rev-vdW-DF2 gives the reaction MoCp(CO)(NO)* → MoCp(CO)* + NO* on Mo(111) (remark: the saddle has no imaginary mode on a rigid slab) a Mo-N distance in the transition state (breaking bond) of 3.15 Å, a net Bader charge on the adsorbate in the transition state of -2.93 e and a zero-point correction to the forward barrier of -0.14 eV.
rev-vdW-DF2 gives the reaction Mo((CH3)3CN)2(NH)* → Mo((CH3)3CN)2* + NH* on Mo/N-terminated β-Mo2N(001) a Mo-N distance in the transition state (breaking bond) of 2.94 Å, a magnitude of the transition state's imaginary frequency (rigid slab) of 278 cm-1, a net Bader charge on the adsorbate in the transition state of -1.30 e and a zero-point correction to the forward barrier of -0.04 eV.